Simulation summary

r2SCAN+SOC run on MgZn2Ge3As6 (C2), keeping the Zn2CdGe3As6 lattice finished: density of electronic states g(E) within roughly 0.4 eV on either side of the Fermi level = 0.090 states/eV per atom
GGA-PBEsol run on ordered Zr0.5Ti0.5N (C2/m) finished: density of electronic states g(E) within roughly 0.4 eV on either side of the Fermi level = 0.418 states/eV per atom, frequency of the highest optical mode at Γ in the computed cell = 622.9 cm^-1
r2SCAN+D3(BJ) run on NbTeSe4 (C2/c) finished: density of electronic states g(E) within roughly 0.4 eV on either side of the Fermi level = 0.483 states/eV per atom, frequency of the highest optical mode at Γ in the computed cell = 266.2 cm^-1
HSEsol run on Zr6Ta3IrRh2 (Cmmm) finished: density of electronic states g(E) within roughly 0.4 eV on either side of the Fermi level = 0.636 states/eV per atom, frequency of the highest optical mode at Γ in the computed cell = 222.0 cm^-1
r²SCAN run on Sc3CoNi2 (P4/mmm) finished: density of electronic states g(E) within roughly 0.4 eV on either side of the Fermi level = 0.532 states/eV per atom, DOS spin polarization near EF = 11.92 %, highest spin moment of any atom = 1.299 μB
r2SCAN-L run on TaCr2S6 (C2/m) finished: density of electronic states g(E) within roughly 0.4 eV on either side of the Fermi level = 0.468 states/eV per atom, DOS spin polarization near EF = 73.12 %, highest spin moment of any atom = 2.684 μB
r2SCAN+rVV10 run on Pd3In (Immm) finished: density of electronic states g(E) within roughly 0.4 eV on either side of the Fermi level = 0.469 states/eV per atom
GGA-PBEsol run on ZrVW (Imma) finished: density of electronic states g(E) within roughly 0.4 eV on either side of the Fermi level = 1.162 states/eV per atom, frequency of the highest optical mode at Γ in the computed cell = 319.6 cm^-1
PBEsol+SOC run on ScFe (Pm-3m) finished: density of electronic states g(E) within roughly 0.4 eV on either side of the Fermi level = 1.430 states/eV per atom, highest spin moment of any atom = 0.951 μB, max. abs. orbital moment on a single atom = 0.056 μB
r2SCAN+D3(BJ) run on CuGe2P3 (Cm) finished: density of electronic states g(E) within roughly 0.4 eV on either side of the Fermi level = 0.075 states/eV per atom
r²SCAN run on Ta2NbC2N (Cm) finished: density of electronic states g(E) within roughly 0.4 eV on either side of the Fermi level = 0.582 states/eV per atom, frequency of the highest optical mode at Γ in the computed cell = 610.9 cm^-1, enthalpy of mixing ΔH_mix from the Amm2 end members Ta2NbN3 and Ta2NbC3 = -18.52 meV atom⁻¹
r2SCAN+rVV10 run on Ti2SnAsTe2 (P-4m2) finished: density of electronic states g(E) within roughly 0.4 eV on either side of the Fermi level = 0.578 states/eV per atom
HSEsol run on CuAl (P2/m) finished: density of electronic states g(E) within roughly 0.4 eV on either side of the Fermi level = 0.200 states/eV per atom
HSE run on Ti2CuAl9 (P-3m1) finished: density of electronic states g(E) within roughly 0.4 eV on either side of the Fermi level = 0.326 states/eV per atom, G_VRH = 67.96 GPa, Hill-averaged Young's modulus = 168.5 GPa, elastic stiffness constant C11 = 221.3 GPa, elastic stiffness constant C12 = 63.23 GPa, elastic stiffness constant C13 = 52.41 GPa
HSE03 run on AgHgSc2Au4Si4 (Imm2) finished: density of electronic states g(E) within roughly 0.4 eV on either side of the Fermi level = 0.276 states/eV per atom, enthalpy of mixing ΔH_mix from the P-6m2 end members HgScAu2Si2 and AgScAu2Si2 = 11.05 meV atom⁻¹
GGA-PBEsol run on Fe3Pt6Mn2Ni (C2/m) (remark: not the ground state) finished: density of electronic states g(E) within roughly 0.4 eV on either side of the Fermi level = 0.935 states/eV per atom, DOS spin polarization near EF = -16.91 %, G_VRH = 93.88 GPa, Hill-averaged Young's modulus = 245.6 GPa, frequency of the highest optical mode at Γ in the computed cell = 252.7 cm^-1, highest spin moment of any atom = 3.468 μB
r2SCAN+SOC run on ordered SrZn0.5Cd1.5GeSi (C2) finished: density of electronic states g(E) within roughly 0.4 eV on either side of the Fermi level = 0.229 states/eV per atom
GGA-PBEsol run on Pt9Al2Ga (P-3m1) finished: density of electronic states g(E) within roughly 0.4 eV on either side of the Fermi level = 0.579 states/eV per atom
r²SCAN run on MgInGa4O8 (F-43m) finished: density of electronic states g(E) within roughly 0.4 eV on either side of the Fermi level = 0.093 states/eV per atom
r2SCAN+rVV10 run on Cu2SnSeTe2 (Cmc2_1) finished: density of electronic states g(E) within roughly 0.4 eV on either side of the Fermi level = 0.240 states/eV per atom
r2SCAN+SOC run on Rh2PdAuNi4Ge4 (I4mm), +1.6% (001) biaxial strain, out-of-plane dimension fixed finished: density of electronic states g(E) within roughly 0.4 eV on either side of the Fermi level = 0.331 states/eV per atom, total energy per atom referenced to zero strain = 8.114 meV atom⁻¹, ⟨σ∥⟩ (tension positive) = 5.786 GPa
r²SCAN run on Pd5Ag4 (I4/mmm) finished: density of electronic states g(E) within roughly 0.4 eV on either side of the Fermi level = 0.586 states/eV per atom
GGA-PBEsol run on ScAl3B8 (P6/mmm) finished: density of electronic states g(E) within roughly 0.4 eV on either side of the Fermi level = 0.170 states/eV per atom, frequency of the highest optical mode at Γ in the computed cell = 980.5 cm^-1, enthalpy of mixing ΔH_mix from the P6/mmm end members ScB2 and AlB2 = 7.225 meV atom⁻¹
r2SCAN+SOC run on Al3SnCu2 (Fmm2) finished: density of electronic states g(E) within roughly 0.4 eV on either side of the Fermi level = 0.260 states/eV per atom, enthalpy of mixing ΔH_mix from the I4/mcm end members Al2Cu and Sn2Cu = 50.57 meV atom⁻¹